First-principles data

Calculations on electron transport in K2GeSe3 (P-1) with HSE06 + SOC yield a maximum power factor divided by relaxation time at 300 K of 7.3 ×10¹⁰ W/(m K² s), a maximum power factor divided by relaxation time at 600 K of 15 ×10¹⁰ W/(m K² s) and a maximum power factor divided by relaxation time at 900 K of 18 ×10¹⁰ W/(m K² s).
With DFT-r2SCAN, we obtain for Sr2PN3 (Cmce) a Fröhlich polaron constant α of conduction electrons of 1.67, a polaronic binding energy of a conduction electron of 106 meV, a polaron effective mass m*p (electron) of 0.75 m_e, a Fröhlich coupling constant α for holes of 2.53, a hole polaron stabilization energy of 159 meV and a h⁺ polaron eff. mass of 2.1 m_e.
Calculations on p-type conduction in strontium aluminum phosphide (Sr3Al2P4) (C2/c) with r2SCAN + SOC yield a maximum power factor divided by relaxation time at 300 K of 4.2 ×10¹⁰ W/(m K² s), a maximum power factor divided by relaxation time at 600 K of 11 ×10¹⁰ W/(m K² s) and a maximum power factor divided by relaxation time at 900 K of 16 ×10¹⁰ W/(m K² s).
Calculations on zinc scandium aluminum oxide (Zn3ScAlO6) (R3m) (at 600 K) with DFT-r2SCAN yield a median group velocity of heat-carrying phonons along the direction of lowest thermal conductivity of 2.8 km s⁻¹ and a median phonon lifetime (heat-carrying modes, minimum-κ direction) of 18 ps.